First-principles data

compound & space group & case & functional & result \\
\hline
potassium yttrium copper oxide (KYCu2O4) & No. 123 & (001) surface plane & r2SCAN & E_surf 0.6 J/m² \\
Zr2AlN MAX phase & - & - & r2SCAN & bulk modulus B_0 151 GPa \\